We ran ωB97M(2)//PBE0-D3(BJ) on the gas-phase reaction InMe2(NEtMe) → InMe(NEtMe) + Me (remark: not checked against measurements) and found that its bond dissociation enthalpy at 298 K is 270.3 kJ/mol. When gaseous Nb(NMe2)3 (name: tris(dimethylamido)niobium) is calculated with B2GP-PLYP-D3(BJ)//ωB97X-D3(BJ), the electronic energy of the singlet relative to the triplet is 0.10 eV. We ran ωB97M-V//ωB97X-D3(BJ) on electron-impact dissociative attachment of CrI₂ gas forming CrI and I⁻ (remark: not checked against measurements) and found that its thermochemical threshold energy at 0 K is -0.60 eV. When one Zn atom on free-standing monolayer 1H-MoSe2 with a vacancy of one Mo and three of its Se neighbours (cut from the upper face) (where it lands from above) is calculated with r2SCAN+rVV10 (remark: this method missed its lab check), the height above the sheet's mid-plane is 0.18 Å. We ran HSE06 ΔSCF on r2SCAN+rVV10 geometries on an O atom (in C2H4O2; bonded to C, and to Si of the surface; accepting an H bond from O) of reacted acetic acid (turned into C3H7O2 (with CH3 from the slab, on Si)) on α-cristobalite SiO2(101) with 2.4 OSiMe3 and 2.4 OH per nm² (coverage 0.61 per nm²) (remark: its lab check passed, but had no case like this; one of several forms of this termination; other products may be lower) and found that its core-level O 1s binding energy (from the vacuum level of the adsorbate-free surface, calibrated to one measured line) is 536.85 eV and its core-level O 1s binding-energy shift (relative to the substrate's own line) is -0.38 eV. When the reaction [C4H9S]* + Ru(tmm)(CO)3 → [C4H9S]Ru(tmm)(CO)2* + CO (Ru(tmm)(CO)3 = tricarbonyl(trimethylenemethane)ruthenium) at a full inhibitor layer of butanethiol (bound by BuSH → C4H9S* + ½ H2; 5.7 per nm²) on bare Ru(0001) surface (1.57 nm² surface unit cell, gas-phase pressure of 10 Pa) is calculated with transition-state theory on optB88-vdW//r2SCAN+rVV10 (remark: not checked against measurements; from a constrained structure, not a true saddle; the final products' energy is unknown; with estimated vibrations), the log10 of the net rate per site in s⁻¹, ignoring competing reactions (150 °C) is -75.1, the log10 of the net rate per site in s⁻¹, ignoring competing reactions (250 °C) is -61.0 and the log10 of the net rate per site in s⁻¹, ignoring competing reactions (350 °C) is -51.4. We ran optB88-vdW//rev-vdW-DF2 on the dissociation of adsorbed MoCl₂ into adsorbed MoCl and Cl on N-precovered Mo(110) (7.1 N atoms per nm²) (slab cell with a surface area of 1.12 nm²) (remark: the same calculation in rev-vdW-DF2 missed its lab check on clean surfaces' barriers; the layer rearranges into a higher form than its reference, and a lower one may exist; the saddle has no imaginary mode on a rigid slab) and found that its activation barrier from the adsorbed reactant is 0.01 eV and its reverse activation barrier from the separately adsorbed products is 0.25 eV. We ran HSE06 hybrid DFT on H migration by the interstitial mechanism in bixbyite In2O3 [Ia-3] (path: the lowest for long-range travel, charge +1) (remark: not checked against measurements) and found that its lowest principal value of the saddle's elastic dipole less the ground state's orientation average (positive if it expands the crystal) is -1.5 eV, its middle principal value of the saddle's elastic dipole less the ground state's orientation average (positive if it expands the crystal) is 1.4 eV and its highest principal value of the saddle's elastic dipole less the ground state's orientation average (positive if it expands the crystal) is 5.4 eV. When atomic F adlayer on Si/Ti-terminated Ti₅Si₃(0001) (slab cell with a surface area of 1.44 nm²) is calculated with harmonic free energies on optB88-vdW//rev-vdW-DF2 (remark: not checked against measurements; rough, and ignores reactions; a lower bound, as no denser layer was counted), the equilibrium coverage (200 °C, under 10 Pa of F2) is 18.1 per nm², the equilibrium coverage (300 °C, under 10 Pa of F2) is 18.1 per nm² and the equilibrium coverage (400 °C, under 10 Pa of F2) is 18.1 per nm². We ran r2SCAN + T-matrix and Boltzmann transport on F on P's site in zinc-blende GaP [F-43m] (neutral, F relaxed off the site, like an interstitial beside a vacancy) (remark: this method missed its lab check) and found that its lattice thermal conductivity at 300 K (1e17 defects/cm³) is 103 W/(m K), its lattice thermal conductivity at 300 K (1e18 defects/cm³) is 96.8 W/(m K), its lattice thermal conductivity at 300 K (1e19 defects/cm³) is 68.9 W/(m K), its lattice thermal conductivity at 300 K (1e20 defects/cm³) is 32.3 W/(m K) and its lattice thermal conductivity at 300 K (1e21 defects/cm³) is 13.2 W/(m K). When TiH on N/Ti-terminated TiN(100) is calculated with rev-vdW-DF2, the net Bader charge on the adsorbate is 0.20 e, the work function change on adsorption (one adsorbate per 1.07 nm²) is 0.00 eV and the highest harmonic wavenumber of the adsorbate is 1256 cm-1. When a C atom (in C5H5Mg; bonded to H and 2 C, and to Zn of the surface) of reacted MgCp2 (split into C5H5Mg (on O and Zn) and C5H5 (on In)) on clean surface of InGaZnO₄ in the amorphous phase (adsorbate coverage of 0.86 per nm²) is calculated with r2SCAN on r2SCAN+rVV10 geometries (remark: one small patch, and a learned potential made the glass; other products may be lower), the Bader charge of C (ground state) is -0.29 e, the Bader charge of C (with the core hole, counting its charge) is -1.32 e and the adsorbate's gain of Bader electrons with the core hole (which overstates the charge transfer) is 0.25.